Calculated properties

Ag2CdVTe4 (space group I-42m) was studied in PBEsol+DMFT, where its largest lasting moment of a d shell in the paramagnet equals 1.429 μB, its largest instantaneous moment of a d shell equals 2.242 μB and its mass enhancement of the quasiparticles equals 2.429.
Within PBEsol+DMFT, V3HfCN3 (space group I4mm) is found to have a largest lasting moment of a d shell in the paramagnet of 0.633 μB, a largest instantaneous moment of a d shell of 1.837 μB and a mass enhancement of the quasiparticles of 1.863.
HfRuIrAl (space group F-43m) was studied in PBEsol+DMFT, where its largest lasting moment of a d shell in the paramagnet equals 0.000 μB and its largest instantaneous moment of a d shell equals 1.405 μB.
Within PBEsol+DMFT, ZrCo2Ge (space group Immm) is found to have a largest lasting moment of a d shell in the paramagnet of 0.561 μB, a largest instantaneous moment of a d shell of 1.456 μB and a mass enhancement of the quasiparticles of 2.071.
Within PBEsol+DMFT, Rh2InSn (space group P4/mmm) is found to have a largest lasting moment of a d shell in the paramagnet of 0.064 μB, a largest instantaneous moment of a d shell of 1.138 μB and a mass enhancement of the quasiparticles of 1.097.
Within PBEsol+DMFT, MgRhNi2C (space group P4/mmm) is found to have a largest lasting moment of a d shell in the paramagnet of 0.087 μB, a largest instantaneous moment of a d shell of 1.173 μB and a mass enhancement of the quasiparticles of 1.256.
Sc3Ru2Au (space group P4/mmm) was studied in PBEsol+DMFT, where its largest lasting moment of a d shell in the paramagnet equals 0.000 μB, its largest instantaneous moment of a d shell equals 1.423 μB and its mass enhancement of the quasiparticles equals 1.028.
RuPtNiAl3 (space group P4mm) was studied in PBEsol+DMFT, where its largest lasting moment of a d shell in the paramagnet equals 0.033 μB, its largest instantaneous moment of a d shell equals 1.346 μB and its mass enhancement of the quasiparticles equals 1.091.
CsCl-type TiRu was studied in PBEsol+DMFT, where its largest lasting moment of a d shell in the paramagnet equals 0.080 μB, its largest instantaneous moment of a d shell equals 1.558 μB and its mass enhancement of the quasiparticles equals 1.112.
CaNi2AgZn2 (space group P-3m1) was studied in PBEsol+DMFT, where its largest lasting moment of a d shell in the paramagnet equals 0.056 μB, its largest instantaneous moment of a d shell equals 0.875 μB and its mass enhancement of the quasiparticles equals 1.167.
Ni2NbPO7 (space group Cm) was studied in PBEsol+DMFT (remark: not the ground state), where its largest lasting moment of a d shell in the paramagnet equals 1.897 μB and its largest instantaneous moment of a d shell equals 1.927 μB.
LaRhGe3 (space group I4mm) was studied in PBEsol+DMFT, where its largest lasting moment of a d shell in the paramagnet equals 0.024 μB, its largest instantaneous moment of a d shell equals 1.170 μB and its mass enhancement of the quasiparticles equals 1.023.
NbWSnP (space group Imm2) was studied in PBEsol+DMFT, where its largest lasting moment of a d shell in the paramagnet equals 0.063 μB, its largest instantaneous moment of a d shell equals 1.739 μB and its mass enhancement of the quasiparticles equals 1.056.
Ti3W5 (space group Im-3m) was studied in PBEsol+DMFT, where its largest lasting moment of a d shell in the paramagnet equals 0.150 μB, its largest instantaneous moment of a d shell equals 1.596 μB and its mass enhancement of the quasiparticles equals 1.064.
Ti3Cu2Zn (space group P4/mmm) (cell parameters taken from Sc3Cu2Zn) was studied in PBEsol+DMFT, where its largest lasting moment of a d shell in the paramagnet equals 0.753 μB, its largest instantaneous moment of a d shell equals 1.821 μB and its mass enhancement of the quasiparticles equals 1.697.
Within PBEsol+DMFT, TiGe (space group P213) is found to have a largest lasting moment of a d shell in the paramagnet of 0.189 μB, a largest instantaneous moment of a d shell of 1.642 μB and a mass enhancement of the quasiparticles of 1.174.